MgIn3 (Pm-3m), r2SCAN structure / PBEsol + Boltzmann transport with a constant mean free path (remark: not checked against measurements) / transverse orbital magnetoresistance Δρ/ρ (averaged over three axes, with field times mean free path at 100 T nm) 1.9 % / transverse orbital magnetoresistance Δρ/ρ (averaged over three axes, with field times mean free path at 1000 T nm) 43 % / longitudinal orbital magnetoresistance Δρ/ρ (averaged over three axes, with field times mean free path at 100 T nm) 0.82 % / longitudinal orbital magnetoresistance Δρ/ρ (averaged over three axes, with field times mean free path at 1000 T nm) 14 %
clean (0001) surface of ruthenium, reaction HfI4 → HfI3* + I* at a full inhibitor layer of acetic acid (bound by AcOH → C2H3O2* + ½ H2; 7.6 per nm²), less one molecule per cell,, in-plane cell area 1.57 nm², pressure of the gas 10 Pa / transition-state theory on optB88-vdW//r2SCAN+rVV10 (remark: not checked against measurements; from a constrained structure, not a true saddle; the top may be a constrained point on the way into the layer; with estimated vibrations) / Arrhenius activation energy of the reaction from the adsorbed state (250 °C) 0.78 eV / log10 of the rate constant of the reaction from the adsorbed state in s⁻¹ (250 °C) 5.8 / log10 of the reverse rate constant in s⁻¹ (250 °C) -7.7 / log10 of the reaction probability per collision (250 °C) -7.3
amorphous In-Zn oxide (In:Zn = 5:1), O atom (bonded to 3 In at 2.08 to 2.13 Å), defect-free, quenched sample 2 / LAK on r2SCAN geometries (remark: such values missed their lab check; a learned potential made the glass) / quadrupole coupling C_Q of ¹⁷O 3.93 MHz
a Ga dangling bond (backed by two Sb and one O) near the interface of Al2O3 on Ga-terminated GaSb(001), 0.2 Å into the GaSb from interface 1, the upper cation-terminated (001) face of GaSb against Al2O3, total charge 0, reaction: Ga• + H2 → Ga-H + H / r2SCAN+rVV10 + transition-state theory with a kT/h prefactor (remark: one path at one site in one model; the released atom ends up bonded, not free; not checked against measurements) / log10 of the zero-point-corrected forward rate per second (at 125 °C) -1.7 / log10 of the zero-point-corrected forward rate per second (at 400 °C) 4.5
SiCl3I adsorbed on Ru/Si-terminated CsCl-type RuSi(110) / RPBE//rev-vdW-DF2 (remark: the same calculation in rev-vdW-DF2 missed its lab check) / adsorption energy (negative if bound) 0.30 eV / formation energy (against HCl(g), SiH4(g), HI(g) and H2(g)) -2.31 eV
adlayer of acac on Sc/Si-terminated ScSi(010) (axes c < a < b), 1.16 nm² cell, acac: acetylacetonate / rev-vdW-DF2 (remark: lies above a mixture of thinner and denser layers in rev-vdW-DF2) / work function (1.7 per nm²) 2.69 eV / mean Bader charge per adsorbate (1.7 per nm²) -0.86 e
w-Al0.67Sc0.33N(0001) capacitor (Mo(110) electrodes, shorted, V = 0), film thickness: 8 cation planes, alloy order: zigzag minority-cation chains, electrodes: bcc Mo strained to the film, interfaces: abrupt, single domain / LDA on r2SCAN+rVV10 geometries (remark: not checked against measurements) / out-of-plane electric field in the film (negative if it opposes the polarization) 1.8 MV/cm
a-InGaZnO (In:Ga:Zn = 2:1:1), O atom (bonded to 2 In, 1 Ga and 1 Zn at 1.91 to 2.53 Å), undefected host, quenched structure no. 1 / r2SCAN (remark: such values missed their lab check; a learned potential made the glass) / quadrupole coupling C_Q of ¹⁷O 4.44 MHz / field-gradient asymmetry η 0.22
a-InGaZnO (In:Ga:Zn = 3:1:1), O atom (of a hydroxyl; neighbours In at 2.12 Å (which has 7 O), In at 2.18 Å (6 O); H at 0.992 Å; 0.99 Å from the defect) at interstitial H (charge +1; as a hydroxyl; nearest metals In at 2.4 Å, In at 2.8 Å, Zn at 2.8 Å, In at 2.8 Å and In at 2.9 Å) / LAK on r2SCAN geometries (remark: such values missed their lab check; a learned potential made the glass; the sign means little, as η is near 1) / quadrupole coupling C_Q of ¹⁷O -4.89 MHz / field-gradient asymmetry η 0.79
PbTiO3 perovskite, film with -1% equibiaxial strain in the (001) plane, P4mm symmetry, axes a_pc ≤ b_pc, monodomain, cell fully clamped, 0 K / r2SCAN+rVV10 with PBEsol's Born charges and ε∞ (remark: this method missed its lab check; functionals disagree over twofold along one direction; functionals give different space groups; the cell is polar, so this may be a frozen ferroelectric's response) / mean static permittivity 283 / static permittivity normal to the film 29.8 / static permittivity along a 410 / static permittivity along b 410 / static permittivity along c 29.8
SiClCH3(ads) → CH3(ads) + SiCl(ads) on Ni(111) / rev-vdW-DF2 (remark: this method missed its lab check) / activation barrier from the adsorbed reactant 0.81 eV
InGaZnO4 (amorphous, low density, 5.53 g/cm³), Ga atom (bonded to 5 O at 1.86 to 2.23 Å), undefected host, quenched structure no. 2 / r2SCAN with semicore states (remark: such values missed their lab check; a learned potential made the glass; the sign means little, as η is near 1) / quadrupole coupling C_Q of ⁷¹Ga -15.9 MHz
ZnO (P63mc) with Nb on 2.78% of the Zn sites (1.2×10²¹ cm⁻³), periodic array of neutral dopants, at the undoped r2SCAN lattice, site symmetry m, no spin-orbit coupling / LAK on r2SCAN geometries (remark: not checked against measurements; another form is close in energy, and other methods may prefer it) / dopant scattering potential for electrons (rms matrix element times cell volume, between states 0.60 Å⁻¹ apart and 1.05 eV from the band edge) 23 eV Å³
the aqueous cleavage of the Si-O bond of SiH(OSiH3)2-OSiH3 (a cluster model of hydrogen silsesquioxane) by F⁻, 3 further explicit waters, etchant at 1 mol/L, associative path / ωB97M-V/C-PCM//B3LYP-D4 (remark: this method missed its lab check; the change with temperature is unreliable) / log10 of the Eyring rate per bond in s⁻¹ (80 °C, 1 mol/L of etchant) 1.2
zinc oxide, B_i diffusion, path: the lowest for long-range travel within one plane, charge +3 / HSE06 (remark: not checked against measurements) / lowest principal value of the saddle's elastic dipole less the ground state's orientation average (positive if it expands the crystal) -4.8 eV / middle principal value of the saddle's elastic dipole less the ground state's orientation average (positive if it expands the crystal) -4.2 eV / highest principal value of the saddle's elastic dipole less the ground state's orientation average (positive if it expands the crystal) 2.0 eV
amorphous-phase In2O3, O atom (neighbours In at 2.13 Å (which has 6 O), In at 2.15 Å (5 O), In at 2.18 Å (6 O), In at 2.43 Å (5 O); 3.04 Å from the defect) at an O vacancy (charge +2; the missing O was bonded to 3 In; nearest metals In at 2.1 Å, In at 2.5 Å, In at 3.3 Å, In at 3.4 Å and In at 3.5 Å) / HSE06 ΔSCF on r2SCAN geometries (remark: not checked against measurements; a learned potential made the glass; includes a lasting rearrangement of the glass; without the cell's charged background, about 0.2 eV higher per unit of positive charge) / core-level O 1s binding-energy shift (relative to its element's mean in the defect-free film) 0.37 eV